Computed values

[SevenNet-0 (machine-learned potential)] tetragonal Ti-Zn-Sn compound Ti3Zn2Sn [P4/mmm, #123], on the lattice of Ti3Zn2Ga: lowest ω_opt(Γ) (< 0 if imaginary) = 94.57 cm⁻¹
[HSE] trigonal Ti3VC2Ga2 [P3m1, #156]: lowest ω_opt(Γ) (< 0 if imaginary) = 92.92 cm⁻¹